tetragonal Ti<sub>2</sub>TaGe (#123), (110) surface plane, film thickness 11.7 Å
functional: DFT (PBEsol)
surface formation energy: 2.00 J m⁻²

orthorhombic CaZrO<sub>3</sub> (#62), (001) surface plane, film thickness 11.1 Å
functional: r2SCAN meta-GGA
surface formation energy: 1.31 J m⁻²

tetragonal LaMnFeSi<sub>2</sub> (#119), (100) surface plane, film thickness 7.9 Å
functional: PET-OMat-S (machine-learned potential)
surface formation energy: 1.60 J m⁻²

Sc6Ga2N (Fm-3m), (111) surface, 10.0 Å film
functional: PET-MAD-S 1.6 (machine-learned potential)
surface formation energy: 1.38 J m⁻²

orthorhombic HfZn<sub>2</sub>Ga<sub>2</sub> (#63), (001) surface plane, film thickness 7.7 Å
functional: PET-OMat-S (machine-learned potential)
surface formation energy: 1.32 J m⁻²

tetragonal Cu<sub>8</sub>Sn (#139), (100) surface plane, film thickness 7.8 Å
functional: DFT (PBEsol)
surface formation energy: 1.61 J m⁻²

monoclinic ordered In<sub>0.25</sub>Al<sub>0.75</sub>P (#8), (010) surface plane, film thickness 9.8 Å
functional: DFT-LDA
remark: doubtful: it includes the strain energy of another functional's geometry
surface formation energy: 0.90 J m⁻²

tetragonal AuAsO<sub>4</sub> (#82), (100) surface plane, film thickness 15.1 Å
functional: r2SCAN meta-GGA
surface formation energy: 0.45 J m⁻²

orthorhombic HfAuN (#59), (100) surface plane, film thickness 9.2 Å
functional: HSE06 hybrid DFT
remark: doubtful: it includes the strain energy of another functional's geometry
surface formation energy: 1.61 J m⁻²

rhombohedral CdIn<sub>4</sub>P<sub>4</sub>Se (#160), (11-20) surface plane, film thickness 8.4 Å
functional: DFT (PBEsol)
surface formation energy: 0.60 J m⁻²

rhombohedral BaMg<sub>2</sub>Ag<sub>4</sub>Zn (#166), (11-20) surface plane, film thickness 11.5 Å
functional: HSE06 hybrid DFT
remark: doubtful: it includes the strain energy of another functional's geometry
surface formation energy: 0.65 J m⁻²

ScAlN2 (P3m1), (11-20) surface, 5.0 Å film
functional: r2SCAN meta-GGA
surface formation energy: 1.77 J m⁻²

tetragonal TaNbCrRu (#99), (110) surface plane, film thickness 10.9 Å
functional: MACE-MPA-0 (machine-learned potential)
surface formation energy: 2.19 J m⁻²

orthorhombic NbNiAs (#62), (001) surface plane, film thickness 14.4 Å
functional: BLYP
remark: doubtful: it includes the strain energy of another functional's geometry
surface formation energy: 1.04 J m⁻²

cubic Ca<sub>2</sub>Rh<sub>6</sub>B (#225), (111) surface plane, film thickness 18.7 Å
functional: DFT (PBEsol)
surface formation energy: 1.68 J m⁻²

hexagonal ScZn<sub>2</sub> (#194), (10-10) surface plane, film thickness 4.5 Å
functional: vdW-DF-C09
remark: doubtful: it includes the strain energy of another functional's geometry
surface formation energy: 1.94 J m⁻²